## SrNiIrZn (No. 160)
r2SCAN meta-GGA results
plasma frequency ωp: 3.66 eV
square root of the mean-square Fermi velocity: 4.44 ×10⁵ m/s
resistivity–mean free path product (ρλ): 17.3 ×10⁻¹⁶ Ω m²
minimum unscreened plasma frequency: 2.24 eV
ωp,max: 4.19 eV
resistivity–mean free path product along the best axis: 12.8 ×10⁻¹⁶ Ω m²

## ScCuP2 (P4/nmm)
r2SCAN meta-GGA results
Fermi-level DOS projected onto Sc 3d orbitals (per eV per Sc atom): 0.18
Fermi-level DOS projected onto Cu 3d orbitals (per eV per Cu atom): 0.089
Fermi-level DOS projected onto P 3p orbitals (per eV per P atom): 0.21

## Ti2TaMo (No. 216)
r2SCAN meta-GGA results
real part of the dielectric constant at a wavelength of 633 nm: -0.83
imaginary part of the dielectric constant at a wavelength of 633 nm: 19

## FeTi3Te6 (No. 148)
HSE06 hybrid DFT results
theoretical E_gap: 0.00 eV

## Sc2Mg2Rh3 (R-3m)
r2SCAN meta-GGA results
rigidity modulus: 38.8 GPa
Young's modulus E: 103 GPa
Poisson's ratio: 0.33
volumetric mass density: 5.96 g/cm^3
inverse volume compressibility: 99.8 GPa
universal elastic anisotropy (AU): 0.59

## Na4DyEr3Se8 (No. 166)
r2SCAN+rVV10 results
first-neighbor distance r(Er–Se): 2.83 Å
first-neighbor distance r(Dy–Se): 2.85 Å
first-neighbor distance r(Na–Se): 2.98 Å

## C34H32CoN6O6 (P-1)
HSE06 hybrid DFT results
theoretical E_gap: 2.24 eV

## FeRhIr (No. 107)
r2SCAN meta-GGA results
imaginary part of the interband dielectric function at 3 eV: 18
imaginary part of the interband dielectric function at 5 eV: 6.2

## Ba6Mg15In8 (No. 225)
r2SCAN meta-GGA results
Ba 5p PDOS per atom integrated over occupied states: 6.0
Ba 5p-band center vs. EF (occupied states): -14.00 eV
In 5s PDOS per atom integrated over occupied states: 1.7
In 5s-band center vs. EF (occupied states): -5.24 eV
In 5p PDOS per atom integrated over occupied states: 3.1
In 5p-band center vs. EF (occupied states): -1.98 eV

## Ga2AlSb3 (No. 119)
HSE06 hybrid DFT results
theoretical smallest valence-to-conduction band separation at the same k-point: 1.18 eV
bandgap calculated with spin–orbit coupling (SOC): 0.95 eV
theoretical direct band gap with SOC: 0.95 eV

## Ba6N3H2Cl (P-3m1)
r2SCAN+rVV10 shifted to the HSE06 gap results
theoretical absorption onset energy minus bandgap: 0.34 eV
threshold energy for direct absorption of 10 per micrometer: 2.87 eV
coefficient of direct absorption for 589 nm light: 0.20 per μm
ideal PCE at 0.5 μm absorber thickness (direct transitions only): 15.2 %

## Ni9GaSi2 (No. 123)
r2SCAN meta-GGA results
logarithmic volume derivative of the magnetic moment: 1.28
inverse volume compressibility: 227 GPa